First-principles data

When iridium at a substitutional site (Ir_{C}) in C (space group Fd-3m, no. 227) (+1 charge state, excluding phonon scattering by free carriers) is calculated with r2SCAN + T-matrix and Boltzmann transport (remark: this method missed its lab check on dopants that give free carriers; rough, as it's largely extrapolated to long waves), the phonon heat conductivity for 1 × 10²¹ defects per cubic centimeter at 300 K is 91.6 W m⁻¹ K⁻¹.
We ran HSE06 (partly with r2SCAN force constants) + T-matrix and Boltzmann transport on a carbon atom occupying an oxygen lattice site (C_{O}) in α-Al2O3 (space group R-3c, no. 167) (q = -2, defect density 1×10²⁰ cm⁻³, without phonon-carrier scattering, orientational average) (remark: the same calculation in r2SCAN missed its lab check on dopants that give free carriers; the change in the bonds probably reaches beyond the atoms calculated) and found that its κ_lat at 300 K with the defects modeled as pure mass disorder is 37.2 W m⁻¹ K⁻¹.
When a tellurium atom occupying a carbon lattice site (Te_{C}) in 4H-SiC (4H, C(k) site, q = +2, free-carrier scattering neglected, directionally averaged) is calculated with PBEsol (partly with r2SCAN force constants) + T-matrix and Boltzmann transport (remark: the same calculation in r2SCAN missed its lab check on dopants that give free carriers; the defect's scattering is probably a little low; rough, as it's largely extrapolated to long waves; from a small supercell, whose images affect the defect strongly), the phonon heat conductivity for 1 × 10²¹ defects per cubic centimeter at 300 K is 41.1 W m⁻¹ K⁻¹.
When a nitrogen atom occupying an arsenic lattice site (N_{As}) in gallium arsenide (GaAs) (electrically neutral, 1x10^20 defects/cc) is calculated with HSE06 (partly with r2SCAN force constants) + T-matrix and Boltzmann transport (remark: the same calculation in r2SCAN missed its lab check), the phonon thermal conductivity at 300 K with mean free paths limited to 20 nm by boundary scattering is 5.91 W m⁻¹ K⁻¹, the phonon thermal conductivity at 300 K with mean free paths limited to 100 nm by boundary scattering is 12.4 W m⁻¹ K⁻¹ and the phonon thermal conductivity at 300 K with mean free paths limited to 1000 nm by boundary scattering is 23.4 W m⁻¹ K⁻¹.
When a fluorine atom occupying an arsenic lattice site (F_{As}) in aluminum arsenide (AlAs) (charge state +2, off-center F, free-carrier scattering neglected) is calculated with PBEsol (partly with r2SCAN force constants) + T-matrix and Boltzmann transport (remark: the same calculation in r2SCAN missed its lab check on dopants that give free carriers; the defect's scattering is probably a little low), the lattice contribution to the thermal conductivity at 300 K with 1 × 10¹⁷ defects per cm³ is 70.2 W m⁻¹ K⁻¹, the κL at 300 K with 1 × 10¹⁸ defects/cm³ is 67.5 W m⁻¹ K⁻¹, the 300 K lattice thermal conductivity at a defect density of 1E19 cm-3 is 51.0 W m⁻¹ K⁻¹, the κL at 300 K with 1 × 10²⁰ defects/cm³ is 21.5 W m⁻¹ K⁻¹ and the phonon heat conductivity for 1 × 10²¹ defects per cubic centimeter at 300 K is 7.05 W m⁻¹ K⁻¹.
When a tantalum atom occupying a gallium lattice site (Ta_{Ga}) in gallium phosphide (GaP) (neutral charge state, spin moment 2 μB, defect density 1×10²⁰ cm⁻³) is calculated with r2SCAN + T-matrix and Boltzmann transport (remark: this method missed its lab check; leaves out scattering by the defect's spin or reorientation), the phonon thermal conductivity at 300 K with mean free paths limited to 20 nm by boundary scattering is 6.08 W m⁻¹ K⁻¹, the phonon thermal conductivity at 300 K with mean free paths limited to 100 nm by boundary scattering is 12.4 W m⁻¹ K⁻¹ and the phonon thermal conductivity at 300 K with mean free paths limited to 1000 nm by boundary scattering is 21.7 W m⁻¹ K⁻¹.
We ran PBEsol (partly with r2SCAN force constants) + T-matrix and Boltzmann transport on interstitial H in bixbyite In2O3 (space group Ia-3) (charge +1, no free-carrier scattering, 1e20 defects/cm³) (remark: the same calculation in r2SCAN missed its lab check on dopants that give free carriers; the defect's scattering is probably a little low) and found that its κL (300 K, massless defect, IFC perturbation only) is 12.1 W m⁻¹ K⁻¹.
When a platinum atom occupying an aluminum lattice site (Pt_{Al}) in aluminum nitride (AlN) (defect charge -3, Pt in a relaxed off-site position, scattering by free carriers excluded, 1e20 defects per cm³, mean over crystal directions) is calculated with r2SCAN + T-matrix and Boltzmann transport (remark: this method missed its lab check on dopants that give free carriers), the κ_lat at 300 K with the defects modeled as pure mass disorder is 120 W m⁻¹ K⁻¹.
When interstitial H in zinc-blende GeSi (space group F-43m) (ordered model, charge +1, no free-carrier scattering, 1e20 defects/cm³) is calculated with r2SCAN + T-matrix and Boltzmann transport (remark: this method missed its lab check on dopants that give free carriers; the real, disordered material conducts heat much less well; rough, as an atom is too loosely held to be harmonic), the phonon thermal conductivity at 300 K with mean free paths limited to 20 nm by boundary scattering is 9.11 W m⁻¹ K⁻¹, the phonon thermal conductivity at 300 K with mean free paths limited to 100 nm by boundary scattering is 22.0 W m⁻¹ K⁻¹ and the phonon thermal conductivity at 300 K with mean free paths limited to 1000 nm by boundary scattering is 47.7 W m⁻¹ K⁻¹.
When a platinum atom occupying a tin lattice site (Pt_{Sn}) in rutile SnO2 (direction-averaged value for charge-neutral defects) is calculated with PBEsol (partly with r2SCAN force constants) + T-matrix and Boltzmann transport (remark: the same calculation in r2SCAN missed its lab check), the lattice contribution to the thermal conductivity at 300 K with 1 × 10¹⁷ defects per cm³ is 38.4 W m⁻¹ K⁻¹, the κL at 300 K with 1 × 10¹⁸ defects/cm³ is 38.3 W m⁻¹ K⁻¹, the 300 K lattice thermal conductivity at a defect density of 1E19 cm-3 is 37.8 W m⁻¹ K⁻¹, the κL at 300 K with 1 × 10²⁰ defects/cm³ is 34.0 W m⁻¹ K⁻¹ and the phonon heat conductivity for 1 × 10²¹ defects per cubic centimeter at 300 K is 20.2 W m⁻¹ K⁻¹.
We ran PBEsol (partly with r2SCAN force constants) + T-matrix and Boltzmann transport on an arsenic atom occupying a nitrogen lattice site (As_{N}) in β-Si3N4 (As_N at Wyckoff position 6h, q = 0, relaxed off-center, orientational average) (remark: the same calculation in r2SCAN missed its lab check; may not be converged in the phonon mesh; this method makes the pure crystal's conductivity far too high) and found that its lattice contribution to the thermal conductivity at 300 K with 1 × 10¹⁷ defects per cm³ is 162 W m⁻¹ K⁻¹, its κL at 300 K with 1 × 10¹⁸ defects/cm³ is 157 W m⁻¹ K⁻¹, its 300 K lattice thermal conductivity at a defect density of 1E19 cm-3 is 126 W m⁻¹ K⁻¹ and its κL at 300 K with 1 × 10²⁰ defects/cm³ is 60.3 W m⁻¹ K⁻¹.
When Na on Ga's site in beta-Ga2O3 (space group C2/m) (octahedral Ga site, charge -2, no free-carrier scattering, 1e20 defects/cm³, axes b < c < a) is calculated with HSE06 (partly with r2SCAN force constants) + T-matrix and Boltzmann transport (remark: the same calculation in r2SCAN missed its lab check on dopants that give free carriers; the defect's scattering is probably a little low), the κph (∥ a, 300 K) is 11.2 W m⁻¹ K⁻¹, the κL along b at 300 K is 17.4 W m⁻¹ K⁻¹ and the lattice thermal conductivity perpendicular to the ab plane at 300 K is 15.1 W m⁻¹ K⁻¹.
When a vacancy on Si's site in Si (q = +2, defect density 1×10²⁰ cm⁻³, without phonon-carrier scattering) is calculated with r2SCAN + T-matrix and Boltzmann transport (remark: this method missed its lab check on dopants that give free carriers; the change in the bonds probably reaches beyond the atoms calculated; a lower structure may have been missed; this charge state may not be the stable one; rough, as an atom is too loosely held to be harmonic; sensitive to a small gap between the defect's levels), the phonon thermal conductivity at 300 K with mean free paths limited to 20 nm by boundary scattering is 12.0 W m⁻¹ K⁻¹, the phonon thermal conductivity at 300 K with mean free paths limited to 100 nm by boundary scattering is 20.2 W m⁻¹ K⁻¹ and the phonon thermal conductivity at 300 K with mean free paths limited to 1000 nm by boundary scattering is 27.5 W m⁻¹ K⁻¹.
When a sodium atom occupying a gallium lattice site (Na_{Ga}) in gallium nitride (GaN) (q = -2, defect density 1×10²⁰ cm⁻³, without phonon-carrier scattering, orientational average) is calculated with PBEsol (partly with r2SCAN force constants) + T-matrix and Boltzmann transport (remark: the same calculation in r2SCAN missed its lab check on dopants that give free carriers; the defect's scattering is probably a little low), the phonon thermal conductivity at 300 K with mean free paths limited to 20 nm by boundary scattering is 17.0 W m⁻¹ K⁻¹, the phonon thermal conductivity at 300 K with mean free paths limited to 100 nm by boundary scattering is 39.7 W m⁻¹ K⁻¹ and the phonon thermal conductivity at 300 K with mean free paths limited to 1000 nm by boundary scattering is 75.6 W m⁻¹ K⁻¹.
When interstitial hydrogen (H_{i}) in zinc-blende BN (+1 charge state, excluding phonon scattering by free carriers) is calculated with r2SCAN + T-matrix and Boltzmann transport (remark: this method missed its lab check on dopants that give free carriers; the defect's scattering is probably a little low; rough, as an atom is too loosely held to be harmonic), the lattice contribution to the thermal conductivity at 300 K with 1 × 10¹⁷ defects per cm³ is 813 W m⁻¹ K⁻¹, the κL at 300 K with 1 × 10¹⁸ defects/cm³ is 802 W m⁻¹ K⁻¹, the 300 K lattice thermal conductivity at a defect density of 1E19 cm-3 is 716 W m⁻¹ K⁻¹, the κL at 300 K with 1 × 10²⁰ defects/cm³ is 452 W m⁻¹ K⁻¹ and the phonon heat conductivity for 1 × 10²¹ defects per cubic centimeter at 300 K is 182 W m⁻¹ K⁻¹.
We ran HSE06 (partly with r2SCAN force constants) + T-matrix and Boltzmann transport on a silicon atom occupying a zinc lattice site (Si_{Zn}) in zinc indium gallium oxide (ZnInGaO4) (space group R3m, no. 160) (orientationally averaged, ordered configuration, 1×10²⁰ cm⁻³ defects in the +2 charge state, without scattering by free carriers) (remark: the same calculation in r2SCAN missed its lab check on dopants that give free carriers; the defect's scattering is probably a little low; the real, disordered material conducts heat much less well) and found that its phonon thermal conductivity at 300 K with mean free paths limited to 20 nm by boundary scattering is 4.73 W m⁻¹ K⁻¹, its phonon thermal conductivity at 300 K with mean free paths limited to 100 nm by boundary scattering is 7.50 W m⁻¹ K⁻¹ and its phonon thermal conductivity at 300 K with mean free paths limited to 1000 nm by boundary scattering is 11.8 W m⁻¹ K⁻¹.
When interstitial carbon (C_{i}) in cubic BAs (space group F-43m, no. 216) (net charge: +1, unpaired electrons: 1, free-carrier scattering omitted) is calculated with r2SCAN + T-matrix and Boltzmann transport (remark: this method missed its lab check on dopants that give free carriers; leaves out scattering by the defect's spin or reorientation), the lattice contribution to the thermal conductivity at 300 K with 1 × 10¹⁷ defects per cm³ is 1430 W m⁻¹ K⁻¹, the κL at 300 K with 1 × 10¹⁸ defects/cm³ is 1230 W m⁻¹ K⁻¹, the 300 K lattice thermal conductivity at a defect density of 1E19 cm-3 is 591 W m⁻¹ K⁻¹, the κL at 300 K with 1 × 10²⁰ defects/cm³ is 158 W m⁻¹ K⁻¹ and the phonon heat conductivity for 1 × 10²¹ defects per cubic centimeter at 300 K is 51.6 W m⁻¹ K⁻¹.
When a germanium atom occupying a gallium lattice site (Ge_{Ga}) in gallium antimonide (GaSb) (q = +1, defect density 1×10²⁰ cm⁻³, without phonon-carrier scattering) is calculated with HSE06 (partly with r2SCAN force constants) + T-matrix and Boltzmann transport (remark: the same calculation in r2SCAN missed its lab check on dopants that give free carriers; the change in the bonds probably reaches beyond the atoms calculated), the κ_lat at 300 K with the defects modeled as pure mass disorder is 40.8 W m⁻¹ K⁻¹.
We ran PBEsol (partly with r2SCAN force constants) + T-matrix and Boltzmann transport on a boron atom occupying an aluminum lattice site (B_{Al}) in zinc-blende AlP (space group F-43m, no. 216) (electrically neutral, 1x10^20 defects/cc) (remark: the same calculation in r2SCAN missed its lab check) and found that its κ_lat at 300 K with the defects modeled as pure mass disorder is 74.7 W m⁻¹ K⁻¹ and its κ_lat at 300 K with the defect modeled as a pure force-constant perturbation is 61.9 W m⁻¹ K⁻¹.
We ran r2SCAN + T-matrix and Boltzmann transport on a selenium atom occupying an arsenic lattice site (Se_{As}) in indium arsenide (InAs) (+1 charge state, excluding phonon scattering by free carriers) (remark: this method missed its lab check on dopants that give free carriers; the defect's scattering is probably a little low; the host's gap nearly or wholly closes in this functional) and found that its lattice contribution to the thermal conductivity at 300 K with 1 × 10¹⁷ defects per cm³ is 24.2 W m⁻¹ K⁻¹, its κL at 300 K with 1 × 10¹⁸ defects/cm³ is 24.1 W m⁻¹ K⁻¹, its 300 K lattice thermal conductivity at a defect density of 1E19 cm-3 is 23.7 W m⁻¹ K⁻¹, its κL at 300 K with 1 × 10²⁰ defects/cm³ is 20.9 W m⁻¹ K⁻¹ and its phonon heat conductivity for 1 × 10²¹ defects per cubic centimeter at 300 K is 13.0 W m⁻¹ K⁻¹.
When Sb on Mg's site in MgO (space group Fm-3m) (charge +1, no free-carrier scattering) is calculated with r2SCAN + T-matrix and Boltzmann transport (remark: this method missed its lab check on dopants that give free carriers; the defect's scattering is probably a little low), the lattice contribution to the thermal conductivity at 300 K with 1 × 10¹⁷ defects per cm³ is 53.7 W m⁻¹ K⁻¹, the κL at 300 K with 1 × 10¹⁸ defects/cm³ is 53.4 W m⁻¹ K⁻¹, the 300 K lattice thermal conductivity at a defect density of 1E19 cm-3 is 50.3 W m⁻¹ K⁻¹, the κL at 300 K with 1 × 10²⁰ defects/cm³ is 36.1 W m⁻¹ K⁻¹ and the phonon heat conductivity for 1 × 10²¹ defects per cubic centimeter at 300 K is 15.0 W m⁻¹ K⁻¹.
We ran r2SCAN + T-matrix and Boltzmann transport on Si on Be's site in wurtzite BeO (space group P63mc) (charge +2, no free-carrier scattering, 1e20 defects/cm³, averaged over directions) (remark: this method missed its lab check on dopants that give free carriers) and found that its κ_lat at 300 K with the defects modeled as pure mass disorder is 229 W m⁻¹ K⁻¹.
When interstitial carbon (C_{i}) in Ge (net charge: +1, unpaired electrons: 1, free-carrier scattering omitted) is calculated with HSE06 (partly with r2SCAN force constants) + T-matrix and Boltzmann transport (remark: the same calculation in r2SCAN missed its lab check on dopants that give free carriers; leaves out scattering by the defect's spin or reorientation; rough, as its electronic state depends on the k-points), the lattice contribution to the thermal conductivity at 300 K with 1 × 10¹⁷ defects per cm³ is 66.4 W m⁻¹ K⁻¹, the κL at 300 K with 1 × 10¹⁸ defects/cm³ is 65.4 W m⁻¹ K⁻¹, the 300 K lattice thermal conductivity at a defect density of 1E19 cm-3 is 58.6 W m⁻¹ K⁻¹, the κL at 300 K with 1 × 10²⁰ defects/cm³ is 37.7 W m⁻¹ K⁻¹ and the phonon heat conductivity for 1 × 10²¹ defects per cubic centimeter at 300 K is 15.0 W m⁻¹ K⁻¹.